Calculated properties

compound & case & functional & remark & binding energy E$_{b}$ of the tungsten 4f7/2 level with respect to the Fermi energy after calibration to one experimental line [eV] & W 4f7/2 BE shift from the substrate signal [eV] \\
\hline
bare W(110) slab & surface W atom (bonded to 10 W, and to O, C and W of the adsorbate; 0.2 Å above the adsorbate-free surface's top heavy atom) beside the adsorbed product of the step W(CO)6 → W(CO)5* + CO*, coverage 0.88 per nm² & RPBE ΔSCF on r2SCAN+rVV10 geometries & its lab check passed, but had no case like this; the product may have lower forms & 31.42 & 0.03 \\